First-principles data

The (0001) facet of Ba$_8$La$_{15}$SbO$_{32}$ (R$\bar{3}$m) was studied in r²SCAN (remark: may be polar), where its surface formation energy equals 0.78 J/m^2.
Within r²SCAN, the (110) surface of InVO4 (I41/amd) is found to have a surface formation energy of 0.82 J/m^2.
Within r²SCAN+rVV10, the (111) facet of Gd$_4$Sb$_3$ (I$\bar{4}$3d) is found to have a surface formation energy of 1.24 J/m^2.
The (010) facet of LaMg$_3$Mn$_2$O$_8$ (Amm2) was studied in r²SCAN, where its surface formation energy equals 0.23 J/m^2.
The (010) surface of K8Ag8Bi7AlCl40 (P-1) was studied in r²SCAN, where its surface formation energy equals 0.13 J/m^2.
Within r²SCAN, the (001) facet of Hf$_3$Ni$_7$ (P$\bar{1}$) (non-spin-polarized) is found to have a surface formation energy of 2.28 J/m^2.
Within r²SCAN, the (10$\bar{3}$) facet of HfNb$_6$Mo$_2$ (C2/m) is found to have a surface formation energy of 2.55 J/m^2.
The (111) facet of Li$_2$PtSb (F$\bar{4}$3m) was studied in r²SCAN+rVV10, where its surface formation energy equals 0.76 J/m^2.
The (100) surface of CdC4HO4N3·2H2O (P21/c) was studied in r²SCAN+rVV10, where its surface formation energy equals 0.29 J/m^2.
Within r²SCAN, the (20$\bar{2}$1) facet of Hf$_3$AlC$_2$ MAX phase is found to have a surface formation energy of 2.21 J/m^2.
The (11$\bar{2}$0) facet of hexagonal GdInO$_3$ was studied in r²SCAN, where its surface formation energy equals 0.98 J/m^2.
Within PBEsol, the (311) surface of LiBa4CaSi8B4O28 (Fmm2) (remark: perhaps lowered by a distortion) is found to have a surface formation energy of 0.92 J/m^2.